Computed values

According to DD-RSH-CAM, H in an interstitial position (H(i)) in alpha-Si3N4 (P31c) has a distance between H and its nearest neighbor N in the +1 charge state of 1.01 Å and a distance between H and its nearest neighbor Si in the -1 charge state of 1.55 Å.
At the DD-RSH-CAM level, H in an interstitial position (H(i)) in ScAl7N8 (Cm) (an ordered alloy) shows a distance between H and its nearest neighbor N in the +1 charge state of 1.03 Å and a distance between H and its nearest neighbor Al in the -1 charge state of 1.76 Å.